Simulation summary

| crystal | case | functional | remark | barrier height for polarization switching [meV per formula unit] | reaction energy of polarization switching, E_final − E_initial, without dopant rearrangement [meV per formula unit] | spontaneous polarization P_s (half the switched charge along c) [μC/cm²] |
|---|---|---|---|---|---|---|
| Ca/Nb co-substituted wurtzite GaN with cation-site fractions of 16.7% Ca and 8.33% Nb | stress-free, one quasi-random Ga36Ca8Nb4N48 cell, uniform polarization reversal through the layered hexagonal structure | r2SCAN | not checked against measurements | 331.1 | 16.7 | 122.4 |